| formula | space group | system | method | remark | result |
|---|---|---|---|---|---|
| TaC | Fm-3m | free-standing (110) nanofilm (thickness 0.63 nm), number of atomic layers N = 4 | RPBE on rescaled r2SCAN geometries | this method missed its lab check on elements' work functions | work function 4.03 eV |
| 4H-SiC(0001) surface with each topmost Si atom terminated by one OH group | - | band of the O-H stretch of weakly hydrogen-bonded OH bonded to Si (3 modes per cell) at the reacting site after the step O-H* + HfCl4 → O-HfCl3* + HCl, simulation cell of 1.0 nm² | r2SCAN+rVV10 | an idealized termination; the product may have lower forms | harmonic wavenumber (intensity-weighted mean) 3689 cm-1; harmonic wavenumber with D in place of H 2685 cm-1 |
| Ti(CH3)Cl3 on the Si-terminated TiSi2(111) slab (Strukturbericht C54, initial Cl adatom density 10.3 per nm²) | - | A = 1.36 nm² | RPBE//rev-vdW-DF2 | the same calculation in rev-vdW-DF2 missed its lab check on clean surfaces; the surface itself rearranges; the layer rearranges into a lower form than its reference; it may split as it lands; the layer has a lower arrangement that the search missed; may include a further rebuilding of the surface | adsorption energy (negative if bound) 0.23 eV |
| a-In–Ga–Zn–O with cation ratio In:Ga:Zn = 10:1:1 | - | O atom (bonded to 3 In and 1 Zn at 2.08 to 2.22 Å), defect-free quenched configuration #5 | r²SCAN | such values missed their lab check; a learned potential made the glass | quadrupole coupling C_Q of ¹⁷O -4.30 MHz; field-gradient asymmetry η 0.89 |
| interstitial S in the subsurface of Si-terminated IrSi(011) | - | axis convention b < a < c, θ(S) = 1.3 nm⁻², preferred site 0–2.15 Å deep | rev-vdW-DF2 | this method missed its lab check on pure metals; metastable, as a structure with a displaced host atom lies over 1 eV lower | absorption energy (S taken from gaseous H2S minus H2, negative if exothermic) 2.54 eV; energy relative to S on the surface 3.81 eV |
| ZnO | - | Re atom occupying a Zn lattice site (Re_Zn), charge +2, spin 3/2, about Cs symmetry, nucleus: O with 1 Re at 1.98 Å and 3 Zn at 1.99 to 2.09 Å, 1.98 Å from the atom with the most spin, mean of 2 alike | PBEsol on HSE06 geometries | another electronic state than HSE06's | isotropic ¹⁷O hyperfine coupling a -17.4 MHz; axial ¹⁷O hyperfine coupling b (A∥ = a + 2b) 3.83 MHz; quadrupole coupling eQVzz/h of ¹⁷O -3.03 MHz; net spin on the atom (in its Voronoi cell) 0.138 electrons |
| supported Ti_5 cluster on bare RuAl(110) | - | before reaction with the surface | RPBE | the same calculation in r2SCAN+rVV10 missed its lab check | energy of the heaped or upright form less the flat-lying form 2.35 eV |
| shorted BaTiO3-based FeCAP (P4mm phase, (001) orientation) with Pt(001) electrodes | - | 17 cation planes thick, ending in BaO, fcc Pt strained to fit the film, abrupt single-domain model, with Pb in place of all the outermost cations at its top interface, at the bottom electrode | LDA on r2SCAN+rVV10 geometries | the same calculation in r2SCAN+rVV10 missed its lab check; includes any change in the interface's bonding | change in the electron barrier on polarization switching (pointing away from the electrode minus toward it) -0.38 eV |
| HCOOH adsorbed on amorphous HfO2 (F: 6.7 nm⁻²) | - | undissociated, 0.84 molecules/nm² | r2SCAN+rVV10 | one small patch, and a learned potential made the glass; the surface is metastable, as it has a lower form; at best metastable, as a reacted form is lower in r2SCAN+rVV10; a bond of the surface opens | net Bader charge on the adsorbate 0.05 e; vacuum level shift on adsorption -0.03 eV |
| AlP (F-43m) with C on 1.56% of the P sites (3.8×10²⁰ cm⁻³) | - | periodic array of neutral dopants, at the undoped r2SCAN lattice, no spin-orbit coupling | TASK on r2SCAN geometries | the same calculation in HSE06 missed its lab check | calculated change in the band gap on doping (between the host-like band edges) -0.012 eV |
| Q³ α-cristobalite SiO2(101) surface (4.9 SiOH nm⁻²) | - | band of the rock of CH3 bonded to C (mixed with the rock of CH2 bonded to C and N; the 2nd highest in wavenumber of 3 such; one mode per cell) at the reacting site after the step O-H* + SiMe3(NEt2) → O-SiMe2(NEt2)* + CH4, simulation cell of 1.6 nm² | r2SCAN+rVV10 | not checked against measurements; the product may have lower forms | infrared intensity (per cell, field normal to the surface) 1.9 km/mol |
| rutile GeO2 | P42/mnm | Pt on Ge's site, charge +1, spin 1/2, about D2h symmetry | r2SCAN on HSE06 geometries | - | net spin on all the Ge atoms -0.02 electrons; net spin on all the O atoms 0.65 electrons; net spin on all the Pt atoms 0.37 electrons |
| H-saturated Ge(100)-(2×1) dimer surface, one H per dimer atom | - | reaction Ge-H* + WF6 → Ge-F* + WHF5 (ligand's swap with surface hydrogen), surface supercell of 1.28 nm² | r2SCAN+rVV10 | - | Ge-F distance at the transition state (a bond that the reaction forms) 2.10 Å; W-H distance at the transition state (a bond that the reaction forms) 1.78 Å; Ge-H distance at the transition state (a bond that the reaction breaks) 1.81 Å; W-F distance at the transition state (a bond that the reaction breaks) 2.07 Å; lower bound on the transition state's imaginary frequency 85 cm-1 |
| a-In-Ga-O (cation ratio In:Ga = 3:1) | - | O atom (bonded to 4 In; 2.88 Å from the defect) at interstitial H (charge -1; as a hydroxyl; nearest metals In at 2.6 Å, In at 2.6 Å, In at 2.7 Å, In at 2.7 Å and In at 3.1 Å) | LAK on r2SCAN geometries | such values missed their lab check; a learned potential made the glass; metals trap two of the electrons, and in HSE06 such forms are almost never as stable as charge +1; includes a lasting rearrangement of the glass | quadrupole coupling C_Q of ¹⁷O 3.71 MHz |
| gaseous RuCl | - | name: ruthenium monochloride | binary-encounter-Bethe (BEB) theory on G0W0 levels//ωB97X-D3(BJ) | not checked against measurements | peak total electron-impact ionization cross section 11.1 Å²; electron energy at the peak of the ionization cross section 66 eV |
| HCOOH* dissociation to HCOO* + H* on C6H6/Mo(110) with 1.7 C6H6 species/nm² | - | A = 1.75 nm² | harmonic transition-state theory on RPBE//rev-vdW-DF2 | any barrier to entering the layer is left out | log10 of the reaction probability per collision from the gas (300 °C, if the layer doesn't block it) -3.4 |
| C11b MoSi2 with Co substituted on Mo sites at the (114)[1-10] symmetric tilt grain boundary | - | 1 solute atom per 0.81 nm² | RPBE | not checked against measurements; the fracture surfaces are metastable | Rice-Wang change in the work of separation per solute atom (negative if embrittling) (solute at its most stable site on either fracture surface) -1.09 eV |
| F/Cu(111) at a coverage of 4.6 atoms/nm² | - | recoil ejection of Cu from the surface, kick along the outward normal to Cu, 9 Cu-Cu and 1 Cu-F bonds to the surface, 1.45 Å below the highest atom, 0.66 nm² cell at 0 K | r²SCAN | - | mean length of its Cu-Cu bonds to the surface (before the kick) 2.52 Å; length of its Cu-F bond to the surface (before the kick) 2.09 Å; Bader charge of the kicked Cu (before the kick) 0.19 e; mean Bader charge of the Cu bonded to it (before the kick) 0.10 e; mean Bader charge of the F bonded to it (before the kick) -0.71 e |
| a-CaMgSi2O6 | - | reaction Ca-O + NH3 → Ca-NH2 + H-O of one molecule with one Ca-O bond, a single representative Ca–O bond, 2.36 Å, whose attacked Ca has 6 O nearest neighbours and whose leaving O has 1 Si, 1 Mg and 1 Ca at angles of 104° and 129° to it | transition-state theory on r2SCAN+rVV10 | not checked against measurements; a learned potential made the glass; other bonds change too; the search is unsure in glasses with a metal; the attacked bond doesn't fully break; no tunnelling or back reaction | log10 of the rate per bond in s⁻¹ (in equilibrium with the gas at 1 bar, 400 °C) -10.3; log10 of the rate per bond in s⁻¹ (in equilibrium with the gas at 1 bar, 900 °C) -3.9 |
| GaN | - | Ge–Mn complex (Ge_Ga–Mn_Ga), charge +1, spin 2, about C1 symmetry, nucleus: Ga with 4 N at 1.94 to 1.95 Å, 3.16 Å from the atom with the most spin | PBEsol on HSE06 geometries | - | quadrupole coupling eQVzz/h of ⁶⁹Ga 2.85 MHz; net spin on the atom (in its Voronoi cell) 0.016 electrons |
| initially bare tetragonal SrTiO3(001), TiO2-ended, after adsorbing 2.5 HBr per nm² | - | 1.21 nm² cell | r2SCAN+rVV10 | a rebuilt layer, which a real surface needn't reach | number of broken back bonds in the cell 4 |
| indium- and gadolinium-codoped wurtzite AlN, with 16.7% and 16.7% of cation sites occupied, respectively | - | fully relaxed, one Al32In8Gd8N48 SQS, uniform switching through the layered hexagonal (P6_3/mmc) structure | r2SCAN+rVV10 | not checked against measurements | switching barrier 283.3 meV per formula unit; energy of the reversed state relative to the start, with the dopants left in place 0.1 meV per formula unit; spontaneous polarization (half the charge switched along c) 117.4 μC/cm² |
| zinc-blende ZnSe | F-43m | C on Zn's site, neutral, 1e20 defects/cm³, 300 K, relaxation-time approximation | r2SCAN + T-matrix and Boltzmann transport | this method missed its lab check | phonon frequency (below which 50% of the heat is carried) 1.5 THz; phonon mean free path (below which 50% of the heat is carried) 52 nm |
| cubic BN | - | Ni atom occupying a B lattice site (Ni_B), total spin moment of 2 μB in the +1 charge state and 3 μB in the 0 charge state | r2SCAN + one-dimensional multiphonon theory with HSE06 coupling | such values missed their lab check badly, and real capture can be far faster | direct multiphonon capture cross-section at 300 K (hole capture at charge 0) 8e-15 cm² |